Computed values

Within DFT (LDA), Nb4IrRhAl6 (space group P-3m1) (remark: doubtful: it includes the strain energy of another functional's geometry) is found to have an energy of formation of -0.6 eV/atom. Within DFT (LDA), NbWS2Se2 (space group Pm, no. 6) (+1.6% biaxial strain parallel to (001), zero out-of-plane strain) is found to have a calculated band gap of 0.0 eV.